DFT results

| compound | symmetry | system | method | remark | substitution energy E_sub [eV] |
|---|---|---|---|---|---|
| A15 SnTa3 | - | zirconium on the tantalum site (Zr(Ta)), 1 in every 24 substituted | MACE-MPA-0 (machine-learned potential) | - | -0.26 |
| AsGa5P4 | Cm | germanium on the gallium site (Ge(Ga)) (site 2 of 5), 1 in every 15 substituted | PBE | doubtful: it includes the strain energy of another functional's geometry | 1.61 |
| Hf3S2Se2Te2 | - | P substituting for Te in a sheet, 1 in 6 | PBEsol | - | 0.67 |
| Al2AsP | R3m | selenium on the phosphorus site (Se(P)), 1 in every 7 substituted | SevenNet-l3i5 (machine-learned potential) | - | -0.09 |
| AsGa4N3 | P-43m | tin on the gallium site (Sn(Ga)), 1 in every 16 substituted | PET-OMAD-S+D3(BJ) (machine-learned potential) | - | 1.01 |
| MoSi4Ti2W | Pmm2 | zirconium on the titanium site (Zr(Ti)) (next to 4 Mo, 6 Si and 2 Ti), 1 in every 8 substituted | r2SCAN | doubtful: it includes the strain energy of another functional's geometry | 0.49 |
| O3SrTi | P4/mmm | bismuth on the strontium site (Bi(Sr)), biaxial ε∥ = +1% on (001), doping level 1/6 | SevenNet-0 (machine-learned potential) | - | 5.27 |
| Ge3Si3N8 | C2 | Ga substituting for Si (site 2 of 2), 1 in 6 | LDA | doubtful: it includes the strain energy of another functional's geometry | 2.95 |
| GeO8Zr3 | I-42m | scandium on the zirconium site (Sc(Zr)) (4-fold site), 1 in every 6 substituted | PBEsol | - | 2.59 |
| LiSbTe2 | P-421m | Se substituting for Te, 1 in 16 | PBEsol | doubtful | -0.36 |
| AsLiN4NaP | I-4 | carbon on the nitrogen site (C(N)), 1 in every 16 substituted | MACE-MPA-0 (machine-learned potential) | - | 2.79 |
| GeSi2Sn | P-6m2 | antimony on the tin site (Sb(Sn)), 1 in every 8 substituted | PBEsol | - | 0.43 |
| PdPtSi | C2/m | zinc on the palladium site (Zn(Pd)), 1 in every 8 substituted | PBE | doubtful: it includes the strain energy of another functional's geometry | 1.38 |
| CN2Nb2V | P-6m2 | bismuth on the vanadium site (Bi(V)), 1 in every 4 substituted | PBEsol | - | 7.08 |
| N3Sc2Y | C2/m | cadmium on the scandium site (Cd(Sc)) (site 1 of 3), 1 in every 8 substituted | r2SCAN | doubtful: it includes the strain energy of another functional's geometry | 6.26 |
| antifluorite Li2Se | - | chlorine on the selenium site (Cl(Se)), 1 in every 16 substituted | SevenNet-l3i5 (machine-learned potential) | - | -0.17 |